ordered Hg0.5Cd0.5Se (Cm) by GGA-PBEsol -> cell volume per atom 28 Å³/atom
ordered Rb0.5K1.5ZnSe2 (Cm) by PET-MAD-S 1.6 (machine-learned potential) -> cell volume per atom 30 Å³/atom
Sn2Ge3 (R-3m) by GGA-PBEsol -> cell volume per atom 28 Å³/atom
Rb2P3N3 (Fmmm) by GGA-PBEsol -> cell volume per atom 24 Å³/atom